First-principles data

* Si vacancy close to the SiO2/strained Si0.5Ge0.5(001) interface (in-plane lattice constant of Si), 0.6 Å from interface 1 in a-SiO2, coordinated by 1 Ge, 2 O and 1 Si: TASK (remark: one site in one model; shallow levels aren't counted; its rebonding leaves an atom further out short of a bond) stable charge state q at E_F = E_V (Si0.5Ge0.5) -1 e, stable charge state for the Fermi level at the Si0.5Ge0.5 conduction band minimum -2 e
* a Ge vacancy with added H near the interface of pseudomorphic Si0.5Ge0.5 on Si(001), 3.5 Å into the Si0.5Ge0.5 from interface 1: HISS (remark: one site in one model; shallow levels aren't counted) stable charge state q at E_F = E_V (Si0.5Ge0.5) 0.00 e, stable charge state for the Fermi level at the Si0.5Ge0.5 conduction band minimum -2 e